Computed values

amorphous InGaZnO4 (cooled at 3 K/ps), O atom (bonded to 1 Ga and 2 Zn; 2.72 Å from the defect) at an O vacancy (charge +2; the missing O was bonded to 2 Ga and 1 Zn; nearest metals Ga at 1.9 Å, Ga at 2.0 Å, Zn at 2.7 Å, Zn at 2.8 Å and Zn at 3.2 Å) / r²SCAN (remark: not checked against measurements; a learned potential made the glass; without the cell's charged background, about 0.2 eV higher per unit of positive charge; with the core hole its sign may differ) / initial-state O 1s binding energy relative to the average for oxygen in the defect-free film: -0.03 eV / O 1s binding energy shift in the initial-state approximation, relative to the same atom without the defect: 0.24 eV
amorphous In-Ga-Zn oxide (In:Ga:Zn = 2:1:1), O atom (bonded to 2 In and 1 Zn; 3.57 Å from the defect) at interstitial H (charge -1; as H on metal; nearest metals Zn at 1.6 Å, In at 2.1 Å, Ga at 2.7 Å, Zn at 2.8 Å and In at 3.2 Å) / r²SCAN (remark: not checked against measurements; a learned potential made the glass; usually not the lowest form at this charge; without the cell's charged background, about 0.2 eV higher per unit of positive charge; with the core hole its sign may differ) / initial-state O 1s binding energy relative to the average for oxygen in the defect-free film: -0.43 eV / O 1s binding energy shift in the initial-state approximation, relative to the same atom without the defect: -0.28 eV
amorphous In-Ga-Zn-O (In:Ga:Zn = 5:1:3), O atom (bonded to 2 In and 1 Ga; 2.76 Å from the defect) at interstitial H (charge +1; as a hydroxyl; nearest metals Zn at 2.2 Å, Ga at 2.5 Å, In at 2.7 Å, In at 2.7 Å and In at 2.7 Å) / r²SCAN (remark: not checked against measurements; a learned potential made the glass; the structure isn't a minimum in HSE06; without the cell's charged background, about 0.2 eV higher per unit of positive charge; with the core hole its sign may differ) / initial-state O 1s binding energy relative to the average for oxygen in the defect-free film: 0.27 eV / O 1s binding energy shift in the initial-state approximation, relative to the same atom without the defect: 0.06 eV
amorphous In-Ga oxide (In:Ga = 1:2), O atom (bonded to 2 In and 1 Ga; 3.27 Å from the defect) at interstitial H (charge +1; as a hydroxyl; nearest metals Ga at 2.5 Å, In at 2.6 Å, In at 2.6 Å, In at 2.9 Å and In at 2.9 Å) / r²SCAN (remark: not checked against measurements; a learned potential made the glass; includes a lasting rearrangement of the glass; without the cell's charged background, about 0.2 eV higher per unit of positive charge; with the core hole its sign may differ) / initial-state O 1s binding energy relative to the average for oxygen in the defect-free film: -0.40 eV / O 1s binding energy shift in the initial-state approximation, relative to the same atom without the defect: -0.02 eV
amorphous In-Ga-Zn-O (In:Ga:Zn = 4:1:1), O atom (bonded to 3 In; 2.69 Å from the defect) at an O vacancy holding one H (charge +1; as H on metal; the missing O was bonded to 2 In and 1 Ga; nearest metals In at 2.0 Å, In at 2.2 Å, Ga at 2.9 Å, In at 3.3 Å and In at 3.9 Å) / r²SCAN (remark: not checked against measurements; a learned potential made the glass; includes a lasting rearrangement of the glass; without the cell's charged background, about 0.2 eV higher per unit of positive charge; with the core hole its sign may differ) / initial-state O 1s binding energy relative to the average for oxygen in the defect-free film: 0.03 eV / O 1s binding energy shift in the initial-state approximation, relative to the same atom without the defect: 0.16 eV
amorphous In-Ga-Zn-O (In:Ga:Zn = 1:4:1), O atom (bonded to 3 Ga and 1 Zn; 3.11 Å from the defect) at an O vacancy holding one H (charge -1; as H on metal; the missing O was bonded to 1 In and 2 Ga; nearest metals Ga at 1.7 Å, In at 1.8 Å, Ga at 2.3 Å, Ga at 3.2 Å and Ga at 3.3 Å) / r²SCAN (remark: not checked against measurements; a learned potential made the glass; metals trap two of the electrons, and in HSE06 such forms are almost never as stable as charge +1; without the cell's charged background, about 0.2 eV higher per unit of positive charge; with the core hole its sign may differ) / initial-state O 1s binding energy relative to the average for oxygen in the defect-free film: 0.35 eV / O 1s binding energy shift in the initial-state approximation, relative to the same atom without the defect: -0.06 eV
amorphous Ga-Zn-O with Ga:Zn = 2:1, O atom (bonded to 3 Ga; 3.29 Å from the defect) at an O vacancy (charge +2; the missing O was bonded to 3 Ga; nearest metals Ga at 2.0 Å, Ga at 2.2 Å, Ga at 2.4 Å, Zn at 3.1 Å and Ga at 3.1 Å) / r²SCAN (remark: not checked against measurements; a learned potential made the glass; without the cell's charged background, about 0.2 eV higher per unit of positive charge; with the core hole its sign may differ) / initial-state O 1s binding energy relative to the average for oxygen in the defect-free film: 0.53 eV / O 1s binding energy shift in the initial-state approximation, relative to the same atom without the defect: 0.10 eV
amorphous Ga2O3, O atom (bonded to 3 Ga; 3.44 Å from the defect) at an O vacancy (charge +2; the missing O was bonded to 3 Ga; nearest metals Ga at 2.1 Å, Ga at 2.1 Å, Ga at 2.3 Å, Ga at 2.7 Å and Ga at 3.1 Å) / r²SCAN (remark: not checked against measurements; a learned potential made the glass; without the cell's charged background, about 0.2 eV higher per unit of positive charge; with the core hole its sign may differ) / initial-state O 1s binding energy relative to the average for oxygen in the defect-free film: 0.29 eV / O 1s binding energy shift in the initial-state approximation, relative to the same atom without the defect: -0.09 eV
amorphous In-Ga-Zn-O (In:Ga:Zn = 2:1:2), O atom (bonded to 2 In, 1 Ga and 1 Zn; 2.11 Å from the defect) at interstitial H (charge -1; as a hydroxyl; nearest metals Ga at 2.3 Å, In at 2.4 Å, Zn at 2.7 Å, In at 2.7 Å and Zn at 2.8 Å) / r²SCAN (remark: not checked against measurements; a learned potential made the glass; it may ionize in a larger cell; metals trap two of the electrons, and in HSE06 such forms are almost never as stable as charge +1; without the cell's charged background, about 0.2 eV higher per unit of positive charge; with the core hole its sign may differ) / initial-state O 1s binding energy relative to the average for oxygen in the defect-free film: -0.27 eV / O 1s binding energy shift in the initial-state approximation, relative to the same atom without the defect: 0.04 eV
amorphous Ga-Zn-O with Ga:Zn = 1:1, O atom (bonded to 1 Ga and 2 Zn; 3.45 Å from the defect) at an O vacancy holding one H (charge +1; as H on metal; the missing O was bonded to 2 Ga and 2 Zn; nearest metals Ga at 1.8 Å, Zn at 2.0 Å, Ga at 2.5 Å, Zn at 2.7 Å and Zn at 2.9 Å) / r²SCAN (remark: not checked against measurements; a learned potential made the glass; without the cell's charged background, about 0.2 eV higher per unit of positive charge; with the core hole its sign may differ) / initial-state O 1s binding energy relative to the average for oxygen in the defect-free film: -0.32 eV / O 1s binding energy shift in the initial-state approximation, relative to the same atom without the defect: -0.16 eV
amorphous In-Zn-O with In:Zn = 1:5, O atom (bonded to 1 In and 3 Zn; to 4 Zn without the defect; 2.11 Å from the defect) at an O vacancy (charge +2; the missing O was bonded to 2 In and 2 Zn; nearest metals In at 1.8 Å, Zn at 2.2 Å, Zn at 2.5 Å, In at 2.9 Å and Zn at 3.2 Å) / r²SCAN (remark: not checked against measurements; a learned potential made the glass; without the cell's charged background, about 0.2 eV higher per unit of positive charge; with the core hole its sign may differ) / initial-state O 1s binding energy relative to the average for oxygen in the defect-free film: 0.11 eV / O 1s binding energy shift in the initial-state approximation, relative to the same atom without the defect: 0.34 eV
amorphous In-Ga-Zn-O (In:Ga:Zn = 3:1:1), O atom (neighbours Ga at 1.83 Å (which has 4 O), Ga at 1.89 Å (5 O), Zn at 1.97 Å (5 O)), defect-free, quenched sample 4 / r²SCAN (remark: not checked against measurements; a learned potential made the glass) / initial-state O 1s binding energy relative to the average for oxygen in the defect-free film: 0.04 eV
amorphous In-Ga-Zn-O (In:Ga:Zn = 1:3:6), O atom (bonded to 1 In, 2 Ga and 1 Zn; 2.71 Å from the defect) at interstitial H (charge +1; as a hydroxyl; nearest metals Ga at 2.4 Å, Zn at 2.4 Å, Ga at 2.6 Å, In at 2.9 Å and Ga at 3.1 Å) / r²SCAN (remark: not checked against measurements; a learned potential made the glass; without the cell's charged background, about 0.2 eV higher per unit of positive charge; with the core hole its sign may differ) / initial-state O 1s binding energy relative to the average for oxygen in the defect-free film: 0.51 eV / O 1s binding energy shift in the initial-state approximation, relative to the same atom without the defect: 0.21 eV
amorphous In-Ga-Zn-O (In:Ga:Zn = 3:1:2), O atom (bonded to 2 In and 1 Zn; 2.82 Å from the defect) at interstitial H (charge -1; as H on metal; nearest metals In at 1.7 Å, Ga at 2.9 Å, In at 3.0 Å, In at 3.4 Å and In at 3.4 Å) / r²SCAN (remark: not checked against measurements; a learned potential made the glass; usually not the lowest form at this charge; without the cell's charged background, about 0.2 eV higher per unit of positive charge; with the core hole its sign may differ) / initial-state O 1s binding energy relative to the average for oxygen in the defect-free film: -0.34 eV / O 1s binding energy shift in the initial-state approximation, relative to the same atom without the defect: -0.24 eV